Calculated properties

ScBN2 (space group R3m) by r2SCAN meta-GGA (remark: doubtful) → CBM effective mass 1.50 m0
LuTaSe4 (space group P2/c, No. 13) by DFT (PBEsol) → CBM effective mass 1.29 m0
NaNCO (space group R3m, No. 160), at 5 gigapascals by r2SCAN meta-GGA → CBM effective mass 0.60 m0
Ca6SnPbNF (space group F-43m, No. 216) by mBEEF → CBM effective mass 0.10 m0
ScBiV2O8 (space group I-4m2, No. 119) by mBJ → CBM effective mass 1.79 m0
ScZrTaO6 (space group P42nm) by r2SCAN+rVV10 → CBM effective mass 1.46 m0
HgCd3S2Se2 (space group R3m) by r2SCAN meta-GGA → CBM effective mass 0.07 m0
Mg3HgSe4 (space group P-43m, No. 215) by GLLB-SC → CBM effective mass 0.18 m0
Al3AsSb2 (space group I-4m2) by r2SCAN+rVV10 → CBM effective mass 0.19 m0
Cs2PdS2 (space group Immm, No. 71) by HSE06 hybrid DFT (remark: doubtful) → CBM effective mass 1.30 m0
Mg2LiCuV2O8 (space group Amm2, No. 38) by r2SCAN+D3(BJ)-ATM → CBM effective mass 3.77 m0
Sc2SrSnO6 (space group R3) by MGGAC → CBM effective mass 0.54 m0
LiCd2AlSe4 (space group I-4) by HLE16 → CBM effective mass 0.28 m0
LaGaCO (space group R-3m, No. 166) by r2SCAN meta-GGA → CBM effective mass 0.53 m0
Cs2AgCl7 (space group I4/mmm, No. 139) by BEEF-vdW → CBM effective mass 0.70 m0
Li2InAlSeS3 (space group P1, No. 1) by DFT (PBEsol) → CBM effective mass 0.32 m0
Pb4SSeTe2 (space group R-3m, No. 166) by r2SCAN meta-GGA → CBM effective mass 0.15 m0
K3ClI2 (space group P-3m1, No. 164) by DFT (PBEsol) → CBM effective mass 0.36 m0
LiIrTe2 (space group R-3m, No. 166) by BEEF-vdW → CBM effective mass 0.48 m0
IrPSe (space group P213, No. 198) by r2SCAN meta-GGA → CBM effective mass 0.61 m0
MgLa2SiO6 (space group R-3, No. 148) by DFT (PBEsol) → CBM effective mass 1.01 m0
Sc6InN7 (space group Immm, No. 71) by HISS → CBM effective mass 0.33 m0
Al5As3O3 (space group Pmm2, No. 25) by r2SCAN meta-GGA → CBM effective mass 0.25 m0
Ca4P2HI (space group R-3m, No. 166) by r2SCAN meta-GGA → CBM effective mass 0.60 m0